{"compound": "nickel monosilicide", "space_group": "Pnma, #62", "system": "free-standing 0.57 nm diameter [001] nanowire, 12-atom Ni6Si6 repeat unit, axial transport at 300 K", "method": "RPBE on rescaled r2SCAN geometries", "remark": "not checked against measurements; partly reconstructed from the ideal cut; functionals differ widely on its moments; its moments gain little, and may vanish with more k-points", "ballistic Landauer conductance at μ − E_F = -0.2 eV [G₀]": 1.54, "ballistic Landauer conductance at μ − E_F = -0.1 eV [G₀]": 1.19, "ballistic Landauer conductance at μ − E_F = +0.1 eV [G₀]": 0.907, "ballistic Landauer conductance at μ − E_F = +0.2 eV [G₀]": 0.210}
{"compound": "CHC(O)CHC(C)O* on Mo(111)", "method": "rev-vdW-DF2", "smallest bond length between C of the adsorbate and Mo of the surface [Å]": 2.12, "smallest bond length between O of the adsorbate and Mo of the surface [Å]": 1.98, "maximum C–C bond distance in the adsorbate [Å]": 1.49, "largest C-O bond length inside the adsorbate [Å]": 1.38, "largest C-H bond length inside the adsorbate [Å]": 1.12}
{"compound": "gaseous HfCl4(NH3)⁺", "system": "doublet, cation of: amminetetrachlorohafnium", "method": "ωB97X-D3(BJ)", "∠(Cl–Hf–N)_max [deg]": 146}
{"compound": "NO* on Ru(10-11)", "method": "rev-vdW-DF2", "remark": "this method missed its lab check", "adsorption energy, with more negative values meaning stronger binding [eV]": -3.06, "ΔE_f (vs. NH3(g), H2O(g), H2(g)) [eV]": 1.16}
{"compound": "amorphous 5:1:3 indium-gallium-zinc oxide", "system": "O atom (bonded to 3 In and 1 Zn at 2.07 to 2.29 Å), undefected host, quenched structure no. 2", "method": "r2SCAN with semicore states", "remark": "such values missed their lab check; a learned potential made the glass", "nuclear quadrupole coupling constant C_Q of ¹⁷O [MHz]": 2.56}
{"compound": "diffusion of the Ru self-interstitial along the Σ3 (111)[1-10] symmetric tilt grain boundary in CsCl-type RuAl", "method": "RPBE", "remark": "not checked against measurements", "ΔE_seg (reference: same defect in bulk RuAl, negative = segregation favored) [eV]": -3.92}
{"compound": "gallium nitride", "system": "gallium-on-nitrogen antisite defect (Ga(N)), charge +3, spin 1/2, about Cs symmetry, nucleus: Ga with 3 N at 1.88 to 1.93 Å and 1 Ga at 2.38 Å, 2.38 Å from the atom with the most spin", "method": "DFT-HSE06", "remark": "this charge is never the stable one; the isotropic part lacks core polarization", "isotropic hf interaction constant a of ⁶⁹Ga [MHz]": 104, "b(⁶⁹Ga) (axial hf term, A∥ = a + 2b) [MHz]": 45.6}
{"compound": "a-Al2O3 slab with 7.2 surface OH per nm²", "system": "reaction [C5H7O2]* + Mo(NtBu)2(NMe2)2 → NMe2* + [C5H7O2]Mo(NtBu)2(NMe2)* (Mo(NtBu)2(NMe2)2 = bis(tert-butylimido)bis(dimethylamido)molybdenum) at a full inhibitor layer of acetylacetone (enol) (bound by Hacac + OH* → C5H7O2* + H2O; 3.6 per nm²), less one molecule per cell,, 1.11 nm² supercell", "method": "HSE06-D3(BJ)//r2SCAN+rVV10", "remark": "not checked against measurements; a lower path may exist; one patch of a glass that a learned potential made; the slab has a lower form", "ΔE_TS (vs. separated reactants) [eV]": 1.88}
{"compound": "bare W(110)", "system": "surface W atom (bonded to 10 W, and to N of the adsorbate; 0.1 Å above the adsorbate-free surface's top heavy atom; one of 2 alike) beside reacted Sn(NMe2)4 (split into C4H12N2Sn (on W) and 2 × C2H6N (on W)), coverage 0.88 per nm²", "method": "PBEsol ΔSCF on r2SCAN+rVV10 geometries", "remark": "its lab check passed, but had no case like this; other products may be lower", "binding energy E_b of the tungsten 4f7/2 level with respect to the Fermi energy after calibration to one experimental line [eV]": 31.21, "W 4f7/2 relative binding energy (substrate line set to zero) [eV]": -0.18}
{"compound": "rutile TiO2 supercell (16 formula units) containing 2 oxygen vacancies and 4 Al substituting for Ti", "system": "lowest arrangement found, stress-free, space group C2/m, the ideal rutile cell's axes a ≤ b, single domain at 0 K and fixed strain", "method": "DFT-PBEsol", "remark": "the same calculation in r2SCAN+rVV10 missed its lab check; undoped rutile TiO2 comes out much too soft", "average static permittivity ⟨ε_s⟩": 31.5, "zero-frequency relative permittivity along a": 22.4, "ε_b(0)": 21.1, "total (ionic + electronic) dielectric constant in the c direction": 50.9}
{"compound": "beta-silicon nitride", "system": "antimony at the nitrogen position (Sb(N)), 3-fold Si-coordinated N site, mean distance 1.74 Å, total magnetic moment 0 μB for q = +4 and 1 μB for q = +3", "method": "HISS", "remark": "it has rearranged away from the named sites; an unsure charge correction; such values missed their lab check", "reorganisation energy λ for q = +4, starting at the q = +3 equilibrium geometry [eV]": 0.95, "HR factor, q = +4, starting at the q = +3 geometry": 25, "effective phonon energy ħΩ in charge state +4, along the +4/+3 configuration coordinate [meV]": 31, "reorganisation energy λ for q = +3, starting at the q = +4 equilibrium geometry [eV]": 0.99, "HR factor, q = +3, starting at the q = +4 geometry": 25, "effective phonon energy ħΩ in charge state +3, along the +4/+3 configuration coordinate [meV]": 33}
{"compound": "rutile titanium dioxide", "system": "nitrogen in an interstitial position (N(i)), best-case growth conditions for incorporation, μ_N = -1.03 eV with the elemental standard state as zero", "method": "r2SCAN with HSE06 band edges", "remark": "a lower state may be missing; not checked against measurements", "defect formation energy at the valence band maximum (q = +3) [eV]": -0.24, "defect formation energy at the valence band maximum (q = +2) [eV]": 1.81, "defect formation energy at the valence band maximum (q = +1) [eV]": 3.88, "defect formation energy at the valence band maximum (q = 0) [eV]": 5.41, "defect formation energy at the valence band maximum (q = -1) [eV]": 7.05, "defect formation energy at the valence band maximum (q = -2) [eV]": 10.56}
{"compound": "adlayer of atomic Al on Al-terminated γ-TiAl(110)", "system": "surface cell area 1.37 nm²", "method": "rev-vdW-DF2", "remark": "not checked against measurements; lies above a mixture of thinner and denser layers in rev-vdW-DF2", "E_form per adsorbate (mean, 2.2 nm⁻², μ_Al = bulk Al) [eV]": -0.06, "E_form per adsorbate (mean, 4.4 nm⁻², μ_Al = bulk Al) [eV]": -0.08, "E_form per adsorbate (mean, 6.6 nm⁻², μ_Al = bulk Al) [eV]": -0.10, "E_form per adsorbate (mean, 13.1 nm⁻², μ_Al = bulk Al) [eV]": -0.11, "E_form per adsorbate (mean, 15.3 nm⁻², μ_Al = bulk Al) [eV]": -0.11}
{"compound": "clean Si(001)-2×1 with one Sb atom just underneath the site", "system": "reaction SiH3CH3(g) → SiH2CH3* + H* (dissociative adsorption) at the two atoms of one dimer (bare Si and bare Si), 2.36 nm² surface cell", "method": "transition-state theory on rev-vdW-DF2//r2SCAN+rVV10", "remark": "r2SCAN+rVV10 missed its lab check on barriers", "log10 of the number of barrier crossings per second per free site from the gas at 1 Torr, 400 °C": 1.6, "log10 of the number of barrier crossings per second per free site from the gas at 1 Torr, 600 °C": 1.7, "log10 of the number of barrier crossings per second per free site from the gas at 1 Torr, 800 °C": 1.8, "log10 of the number of barrier crossings per second per free site from the gas at 1 Torr, 1000 °C": 1.8, "log10[k(400 °C)/s⁻¹], starting from the adsorbed state": 9.3, "log10[k(600 °C)/s⁻¹], starting from the adsorbed state": 9.9}
{"compound": "amorphous 1:1:4 indium-gallium-zinc oxide", "system": "In atom (neighbours O at 2.07, 2.08, 2.18, 2.19 and 2.23 Å; nearest metal Zn at 2.98 Å; 4.87 Å from the defect) at an O vacancy (charge +1; the missing O was bonded to 4 Zn; nearest metals Zn at 2.0 Å, Zn at 2.1 Å, Zn at 2.2 Å, Zn at 3.2 Å and Zn at 3.3 Å)", "method": "HSE06 on r2SCAN geometries", "remark": "not checked against measurements; a learned potential made the glass; this method's Ga and In couplings were 30 to 70% too small in two measured radicals; the isotropic part lacks core polarization; this form is never the stable one in HSE06", "¹¹⁵In Fermi contact hyperfine coupling [MHz]": 57.8, "¹¹⁵In hyperfine coupling tensor principal component (smallest in magnitude) [MHz]": 56.2, "¹¹⁵In hyperfine coupling tensor principal component (intermediate in magnitude) [MHz]": 56.4, "¹¹⁵In hyperfine interaction along the principal axis of strongest coupling [MHz]": 60.8}
{"compound": "amorphous InGaZnO4 of low density (4.75 g/cm³)", "system": "In atom (with a share of the trapped electrons; neighbours O at 2.11, 2.12 and 2.21 Å; nearest metal Zn at 2.64 Å; 1.87 Å from the defect) at an O vacancy (charge 0; the missing O was bonded to 2 In and 1 Zn; nearest metals Zn at 1.6 Å, In at 1.9 Å, In at 2.5 Å, Ga at 3.0 Å and Ga at 3.5 Å)", "method": "LAK on r2SCAN geometries", "remark": "such values missed their lab check, which had only other elements; a learned potential made the glass", "C_Q(¹¹⁵In) [MHz]": -248, "asymmetry parameter η of the electric field gradient tensor": 0.25}
{"compound": "Ru on Nb's site in amorphous NbN", "system": "mean over sites", "method": "PBEsol on r2SCAN geometries", "remark": "not checked against measurements; a learned potential made the glass", "substitution energy with bulk Ru and bulk Nb as reference states [eV]": 2.59}
{"compound": "a-SiO2 slab with 4.1 surface OH per nm²", "system": "reaction O-H* + Ru(EtCp)2 → O-Ru(EtCp)* + EtCpH (Ru(EtCp)2 = bis(ethylcyclopentadienyl)ruthenium) at a full inhibitor layer of butylphosphonic acid (bound by BuPO3H2 + OH* → PC4H10O3* + H2O; 3.4 per nm²), at a gas pressure of 10 Pa, in a 1.45 nm² simulation cell", "method": "transition-state theory on optB88-vdW//r2SCAN+rVV10", "remark": "not checked against measurements; from a constrained structure, not a true saddle; one patch of a glass that a learned potential made; the final products' energy is unknown; the slab has a lower form; with estimated vibrations", "log10(net TOF / s⁻¹) at 150 °C, without competing reactions": -82.7, "log10(net TOF / s⁻¹) at 250 °C, without competing reactions": -67.6, "log10(net TOF / s⁻¹) at 350 °C, without competing reactions": -57.2}
{"compound": "molybdenum monocarbide", "space_group": "P-6m2, #187", "system": "slip by 1/3[2-1-10] on (01-10)", "method": "LDA on r2SCAN geometries", "remark": "not checked against measurements", "γ_us (normal relaxation only) [mJ/m²]": 4241}
{"compound": "the gas-phase reaction Si(CH3)3(NHSi(CH3)3) + cyclo[OSiH2OSiH2] → Si(CH3)3(NHSiH2OSiH2OSi(CH3)3)", "system": "second reactant: a molecular model of a siloxane ring of two Si; surface modeled: silica", "method": "ωB97X-D3(BJ)", "r(Si···N) in the product (cleaved bond) [Å]": 5.20, "Si-N Mayer BO (cleaved bond, product)": 0.00, "Si–O internuclear separation for the product's new bond [Å]": 1.66, "Si-O Mayer BO (bond formed, product)": 1.03, "Si–N internuclear separation for the product's new bond [Å]": 1.71, "Si-N Mayer BO (bond formed, product)": 1.16}
{"compound": "the aqueous cleavage of the Si-Si bond of SiHF-Si on an edge of a ten-atom cage cut from silicon and capped with H, as on a (100) face (a cluster model of silicon) by F⁻", "system": "3 further explicit waters, etchant at 1 mol/L, associative path", "method": "PBE0-D3(BJ)/SMD//B3LYP-D4", "remark": "this method missed its lab check; the change with temperature is unreliable; B3LYP-D4 and ωB97M-V disagree, so the saddle may be misplaced", "log₁₀(k_TST/s⁻¹) per bond (80 °C, [etchant] = 1 M)": 2.2}
{"compound": "the aqueous cleavage of the Si-O bond of Si(OSiH3)2(OH)-OSiH3 (a cluster model of SiO2) by water (helped by H3PO4)", "system": "3 further explicit waters, etchant at 1 mol/L, associative path", "method": "ωB97M-V/C-PCM//B3LYP-D4", "remark": "this method missed its lab check", "effective activation Gibbs energy at 25 °C (maximum rise above the lowest preceding minimum, reactants included) [kJ/mol]": 68.7, "log₁₀(k_TST/s⁻¹) per bond (25 °C, [etchant] = 1 M)": 0.8}
{"compound": "one Ge atom filling a monovacancy 2.2 Å beneath the Rh(111) surface", "method": "r2SCAN+rVV10 on rescaled rev-vdW-DF2 geometries", "remark": "the same calculation in rev-vdW-DF2 missed its lab check on pure metals; the slab may have a lower magnetic state", "formation energy of substitutional Ge on the Rh site (referenced to the elemental solids) [eV]": -0.99, "seg. energy (ref. like site at depth 4.3 Å, negative favors this site) [eV]": -0.34}
{"compound": "amorphous 2:1:3 indium-gallium-zinc oxide", "system": "O atom (bonded to 3 In and 1 Zn at 2.00 to 2.46 Å), undefected host, quenched structure no. 1", "method": "r2SCAN with semicore states", "remark": "such values missed their lab check; a learned potential made the glass", "nuclear quadrupole coupling constant C_Q of ¹⁷O [MHz]": 4.19}
{"compound": "gas-phase reaction of TaF5 with CH3CH(CH3)OH to form Ta(CH3CH(CH3)O)F4 by proton transfer and HF elimination", "method": "transition-state theory with Eckart tunneling on PBE0-D3(BJ)//ωB97X-D3(BJ)", "remark": "the same calculation in ωB97M-V missed its lab check on rates; overstated, as the saddle lies below the reactants", "common logarithm of the high-pressure limiting rate coefficient in cm³ molecule⁻¹ s⁻¹ at 100 °C": -13.3, "common logarithm of the high-pressure limiting rate coefficient in cm³ molecule⁻¹ s⁻¹ at 200 °C": -13.7, "common logarithm of the high-pressure limiting rate coefficient in cm³ molecule⁻¹ s⁻¹ at 300 °C": -13.9, "common logarithm of the high-pressure limiting rate coefficient in cm³ molecule⁻¹ s⁻¹ at 400 °C": -14.1}
{"compound": "gas-phase dissociative electron attachment e⁻ + ZnEt2 → ZnEt⁻ + C2H5", "method": "ωB97M-V//ωB97X-D3(BJ)", "remark": "not checked against measurements", "thermodynamic threshold energy at 0 K [eV]": 2.03}
{"compound": "tetragonal (P42/nmc) HfO2 with Ca on 3.12% of the cation sites and compensating vacancies on 1.56% of the O sites", "system": "clamped to the polar phase's (111) plane at +1% biaxial strain, in its own lowest orientation, one quasi-random Hf31CaO63 cell", "method": "DFT-PBEsol", "remark": "the same calculation in r2SCAN+rVV10 missed its lab check; the tetragonal cell is distorted, and is tetragonal only on average", "mean strain-clamped static permittivity, electronic plus ionic": 28.0, "zero-frequency out-of-plane permittivity, strain-clamped, with the fourfold axis roughly 55° from the film normal": 26.7, "minimum principal static dielectric constant (clamped, constant strain)": 21.5, "ε_2^S (static, ε_1^S ≤ ε_2^S ≤ ε_3^S, principal values)": 29.4, "largest eigenvalue of the static dielectric tensor at fixed strain": 33.2}
{"compound": "HCOOH/AlN(10-10) adsorption system with a bare substrate", "system": "coverage 1.08 per nm², reacted: split into CHO2 (on Al) and H (on N), 1 O-H bond opened", "method": "HSE06-D3//r2SCAN+rVV10", "remark": "not checked against measurements; other products may be lower", "adsorption energy of the reacted state relative to the gas-phase molecule (negative if exothermic) [eV]": -4.29}
{"compound": "tetragonal P42/nmc phase of ZrO2 in which lanthanum replaces 6.25% of the cations, filling consecutive cation planes normal to the polar phase's b axis one at a time, and 1.56% of the oxygen atoms are removed for charge balance", "system": "fully relaxed Zr30La2O63 supercell", "method": "r2SCAN+rVV10", "remark": "not checked against measurements", "calculated electronic band gap (counting any defect levels) [eV]": 4.36}
{"compound": "rutile SnO2", "space_group": "P42/mnm", "system": "In on Sn's site, charge -1, no free-carrier scattering, 1e20 defects/cm³, averaged over directions", "method": "HSE06 (partly with r2SCAN force constants) + T-matrix and Boltzmann transport", "remark": "the same calculation in r2SCAN missed its lab check on dopants that give free carriers; the defect's scattering is probably a little low", "suppression of the phonon thermal conductivity at 300 K [%]": 6.0, "defect-induced thermal resistivity at 300 K [m K/kW]": 1.3}
{"compound": "amorphous indium-zinc oxide (1:5 In:Zn)", "system": "Zn atom (bonded to 4 O; 3.57 Å from the defect) at interstitial H (charge -1; as H on metal; nearest metals Zn at 1.7 Å, Zn at 1.9 Å, Zn at 2.3 Å, Zn at 2.6 Å and Zn at 3.1 Å)", "method": "DFT-r2SCAN", "remark": "not checked against measurements; a learned potential made the glass; usually not the lowest form at this charge; without the cell's charged background, about 0.2 eV higher per unit of positive charge; with the core hole its sign may differ", "Zn 1s binding energy shift without final-state effects, relative to the Zn average in the defect-free film [eV]": -0.23, "initial-state Zn 1s core-level shift (CLS) from the same atom's binding energy in the pristine structure [eV]": -0.10}
{"compound": "bixbyite indium oxide", "space_group": "Ia-3, #206", "system": "iron at the indium position (Fe(In)), S6 In site, q = 0, 5 unpaired spins, 1×10²⁰ defects/cm³", "method": "r2SCAN + T-matrix and Boltzmann transport", "remark": "this method missed its lab check; leaves out scattering by the defect's spin or reorientation", "suppression of the phonon thermal conductivity at 300 K [%]": 3.0, "defect-induced thermal resistivity at 300 K [m K/kW]": 2.3}